| compound | system | method | remark | strain sensitivity of the defect formation energy under [100] uniaxial tensile stress, signed maximum over orientations [meV/%] |
|---|---|---|---|---|
| L12 Al3Sc | Cr on the Al site | RPBE | not checked against measurements | -3 |